First-principles data

At the DFT (r2SCAN) level, Al3InZr12 (P4/mmm) shows an unscreened intraband plasma energy of 3.39 eV, a lowest principal unscreened plasma frequency of 3.26 eV, a lowest plasmon energy of 15.97 eV, a solar absorptance α_s (opaque) of 38 %, a luminous transmittance T_lum for a 10 nm thin film of 19 % and an energy width ΔE of the hyperbolic window of 0.00 eV.
According to r2SCAN+rVV10, PbS2 (Pnnm) has a hole effective mass along [010] of 0.23 mₑ, a hole effective mass along [001] of 1.5 mₑ and a m*_h,a of 1.7 mₑ.
At the DFT (r2SCAN) level, InRh5Nb4 (P4/mmm) shows a nearest-neighbour Nb–Rh distance of 2.75 angstrom and a nearest-neighbour Rh–In distance of 2.81 angstrom.
According to r2SCAN+rVV10, C11H13NO3S (P-1) has an average volume per atom of 9.4 Å^3/atom.